Computed values

4H-silicon carbide in P63mc, no. 186, point defect Ca_Si, Si_k site, net magnetic moment 2 μB when the charge is 0 and 1 μB when it is -1 | DD-r²SCAN (remark: the spin is unsure; such values missed their lab check) | PL FWHM (0 K, electron capture, initial charge 0): 0.36 eV | free-to-bound emission linewidth at 0 K (hole capture in charge state -1): 0.33 eV
neutral Ca atom interacting with a neutral Ba atom in vacuum, energies in the center-of-mass system, classical scattering by the repulsive branch of the lowest state identified | scalar-relativistic r²SCAN (remark: not checked against measurements) | MTCS at 100 eV: 5.09 Å² | MTCS at 300 eV: 2.98 Å²
gas-phase electron-impact dissociative ionization TeBr2 + e⁻ → Br⁺ + TeBr + 2e⁻ | ωB97M-V//ωB97X-D3(BJ) (remark: not checked against measurements) | thermochemical reaction threshold ΔE(0 K): 13.64 eV
initially bare Cu(111), after adsorbing 13.7 H per nm², reaction H(g) → H(surface), 0.66 nm² cell | RPBE//r²SCAN+rVV10 (remark: r2SCAN+rVV10 missed its lab check) | average ΔE of reaction over the coverage range from zero to the present coverage: -2.32 eV
interstitial H in the subsurface of Si-terminated C54-TiSi2(111), axes a < b < c, the most weakly bound atom of an adsorbed layer of 10.3 H atoms/nm² (7 per cell), with the others left on the surface, most stable site up to 2.15 Å deep | RPBE on rescaled rev-vdW-DF2 geometries (remark: the same calculation in rev-vdW-DF2 missed its lab check on pure metals; the clean surface is partly reconstructed; the layer reconstructs the surface, and other reconstructions may be lower) | energy relative to the adsorbed state H*: 0.64 eV
gaseous ZrCpCl3, name: trichloro(cyclopentadienyl)zirconium | r²SCAN-D4//ωB97X-D3(BJ) (remark: not checked against measurements) | ionization energy without geometry relaxation: 9.40 eV | adiabatic ionisation potential (AIP): 9.05 eV | vertical first electron affinity: 0.56 eV | EA (adiabatic): 1.09 eV | vertical detachment energy (VDE) of the anion: 1.44 eV
breaking of the Si–Ge bond in the SiGe model compound Si(GeH3)(OH)2-GeH3 by HF combined with ethanoic acid under aqueous conditions, 3 additional explicit water molecules, 1 M preassociated etchant, associative pathway | PBE0-D3(BJ)/SMD//B3LYP-D4 (remark: this method missed its lab check) | ΔG of the reactant complex vs. separated reactants (25 °C): 13.4 kJ mol⁻¹ | Gibbs energy of activation for TS1 measured from the separated reactants (Si-F formation and H transfer, 25 °C): 49.2 kJ mol⁻¹ | Gibbs energy change from the separated reactants to the first intermediate (adduct) at 25 °C: 42.7 kJ mol⁻¹ | ΔG(isolated reactants → transition state 2) for cleavage of the Si–Ge bond at 25 °C: 54.9 kJ mol⁻¹ | ΔG of the second intermediate vs. separated reactants (bond broken, new group bound to the center, 25 °C): 40.3 kJ mol⁻¹ | free energy at 25 °C of the third activated complex (2 hydrogen transfers) with the separated reactants taken as zero: 40.5 kJ mol⁻¹
diamond cubic silicon in Fd-3m, no. 227, point defect Ca_i, charge +1, spin 1/2, about C3v symmetry, nucleus: Si with 4 Si at 2.35 to 2.36 Å, 8.07 Å from the atom with the most spin, mean of 6 alike | DD-PBE0 on HSE06 geometries (remark: probably depends on the cell's size; the isotropic part lacks core polarization) | ²⁹Si isotropic hf coupling (A_xx + A_yy + A_zz)/3: -14.1 MHz | ²⁹Si anisotropic hyperfine parameter b (with A∥ = a + 2b): -0.16 MHz
baddeleyite-type hafnium oxide, point defect Ru_i, spin-polarized, total moment 0 μB at charge state 0 and 1 μB at charge state -1, not the lowest-energy structure but a metastable one at charge state -1 | DFT-HSE06 (remark: one charge is never the lowest (negative U)) | generalized coordinate change ΔQ, charge states 0/-1: 2.08 amu^½ Å | maximum atomic displacement between charge states 0 and -1: 0.10 Å
CCCC* → CCC* + C* on Al/Rh-terminated RhAl(110) | harmonic transition-state theory on r²SCAN+rVV10//rev-vdW-DF2 (remark: the same calculation in rev-vdW-DF2 missed its lab check on barriers) | log10 of the forward rate constant in s⁻¹ at 200 °C: -13.5 | log10 of the forward rate constant in s⁻¹ at 300 °C: -8.9 | log10 of the forward rate constant in s⁻¹ at 400 °C: -5.7 | base-10 logarithm of the per-site reverse rate constant in s⁻¹ at 300 °C and unit coverages: 4.3
gas-phase dissociation Sn(vinyl)2⁻ → Sn(vinyl) + C2H3⁻ | ωB97M-V//ωB97X-D3(BJ) (remark: not checked against measurements) | D(0 K): 3.11 eV
alpha-quartz silica, B_Si–v_O, charge +1, atom: B with 3 O at 1.35 to 1.37 Å, part of the defect | r²SCAN ΔSCF (remark: such values missed their lab check, which had only other elements) | core-hole screening contribution to the B 1s binding-energy shift with respect to substitutional B_Si with charge -1: 0.14 eV
a-InGaZnO4 (cooling rate 3 K/ps), O atom (neighbours Ga at 1.83 Å (which has 4 O), Zn at 1.94 Å (4 O), In at 2.14 Å (5 O); H at 2.25 Å; 2.25 Å from the defect) at interstitial H (charge 0; as H on metal; nearest metals Zn at 1.7 Å, Ga at 2.1 Å, Zn at 2.8 Å, Ga at 3.2 Å and In at 3.4 Å) | DFT-r2SCAN (remark: a learned potential made the glass; this form is never the stable one in HSE06) | isotropic ¹⁷O hyperfine constant a_iso: -77.0 MHz | principal value of A(¹⁷O) with the smallest magnitude: -54.0 MHz | intermediate-magnitude principal value of the ¹⁷O hyperfine tensor: -54.0 MHz | largest-magnitude principal component of the oxygen-17 hyperfine interaction: -123 MHz
diffusion of the Ni vacancy along the Σ9 (221)[1-10] symmetric tilt grain boundary in CsCl-type NiAl | DFT-r2SCAN (remark: not checked against measurements) | migration energy barrier in the [1-10] direction: 1.78 eV | migration energy barrier in the [11-4] direction: 2.03 eV | lowest-direction migration energy relative to bulk: -1.02 eV | migration barrier in the easiest direction minus the bulk's, plus the segregation energy: -1.13 eV
HfAl2O5 in the amorphous state, one H2O molecule | PBE0-D3(BJ) on r²SCAN+rVV10 geometries (remark: not checked against measurements; a learned potential made the glass; for the intact gas, which may also react with the glass; may be too low, as a cell with no path isn't counted; in some cells the gas reacts beyond the saddle) | activation energy for permeation, from the gas phase to the top of the easiest path through the glass (median of 2 cells): 1.68 eV
zinc-blende aluminum phosphide in F-43m, no. 216, point defect Ru_Al | DFT-r2SCAN (remark: the spin is unsure) | number of unpaired spins in charge state +1: 0.0 | number of unpaired spins in charge state 0: 1 | on-site magnetic moment of Ru in the 0 charge state, integrated over the PAW sphere: 0.53 μ_B